First-principles data

compound  space group  system  functional  surface formation energy [J m⁻²]
La3Ni3Si7(011) surface  Amm2  NM calculation  r2SCAN  1.4
BaW2O6(112) surface  C2/m  -  r2SCAN  0.7
TaNi6Ga(001) surface  P4/mmm  NM calculation  PBEsol  2.4
ordered Hg0.25Zn0.75S(230) surface  Pmn21  -  r²SCAN+rVV10  0.5
OsPdSb6  C2/m  (100) surface  r²SCAN+rVV10  1.1
AgZnInSe3  Cm  (51-2) surface  r²SCAN+rVV10  0.5
Rb2SrBr4(111) surface  Pbam  -  r²SCAN+rVV10  0.3
V4Ga2CN(0001) surface  P-3m1  -  r2SCAN  2.5
KGaTe2(101) surface  I-42d  -  r2SCAN  0.2
HfMoSb4(20-3) surface  Cm  -  r²SCAN+rVV10  1.2
W31Ag(331) surface  Fm-3m  -  r2SCAN  3.6
AgSbSe2(10-14) surface  R-3m  -  r2SCAN  0.2
CaMgPt2P2(120) surface  Pmc21  -  r2SCAN  1.1
spinel CdAl2Se4(311) surface  -  -  r2SCAN  0.5
LaPd2In2(013) surface  P21/m  -  r2SCAN  1.0
YNiZn(100) surface  Pnma  NM calculation  r2SCAN  1.5